Formula  System  Theory  Remark  Result
V_Ga near the Al2O3/In0.5Ga0.5As(001) interface with As termination  depth 5.4 Å in In0.5Ga0.5As from interface 2, the lower (001) In0.5Ga0.5As face, As-terminated, in contact with Al2O3, bonded to 4 As  HSE06  one site in one model; one charge is only metastable; the defect moves or rebonds away from this site; includes a wider rearrangement of the stack; not converged with the cell's size; this method missed its lab check  E(+1/0) − EV, with EV of In0.5Ga0.5As 0.69 eV; (+1/0) charge transition level below the CBM of In0.5Ga0.5As -0.17 eV; E(+1/0) − EV, with EV of amorphous Al2O3 4.28 eV; E_CBM(a-Al2O3) − ε(+1/0) 1.16 eV
As on Ga's site near the interface of pseudomorphic In0.5Ga0.5As on InP(001)  2.3 Å into the In0.5Ga0.5As from interface 1, at a site bonded to 4 As  r2SCAN  one site in one model; one charge is only metastable; the same calculation in HSE06 missed its lab check  E(+2/+1) − EV, with EV of In0.5Ga0.5As -0.07 eV; E(+1/0) − EV, with EV of In0.5Ga0.5As 0.24 eV